First-principles data

amorphous SiO2 with 4.1 Si-CH3 groups/nm², Cl atom (bonded to Ta; Cl-Ta 2.25 Å) of intact adsorbed TaCl5, coverage 0.69 per nm² | PBEsol ΔSCF on r2SCAN+rVV10 geometries (remark: its lab check passed, but had no case like this; one small patch, and a learned potential made the glass) | chlorine 2p3/2 ionisation energy referred to the adsorbate-free surface's vacuum level after calibration against a single measured line: 204.82 eV
adsorbate-free Ru (0001) facet, Cl atom (in Cl3MoO; bonded to Mo, and to Ru of the surface) of the adsorbed product of the step MoOCl4 → MoOCl3* + Cl*, coverage 0.99 per nm² | PBEsol ΔSCF on r2SCAN+rVV10 geometries (remark: its lab check passed, but had no case like this; the product may have lower forms) | Cl 2p3/2 core-electron binding energy (CEBE) from EF on a scale anchored to one measured line: 199.00 eV
clean (-111)-oriented monoclinic HfO2 surface, Cl atom (bonded to Mo, and to Hf of the surface; one of 2 alike) of intact adsorbed MoO2Cl2, coverage 0.76 per nm² | PBEsol ΔSCF on r2SCAN+rVV10 geometries (remark: its lab check passed, but had no case like this) | chlorine 2p3/2 ionisation energy referred to the adsorbate-free surface's vacuum level after calibration against a single measured line: 203.93 eV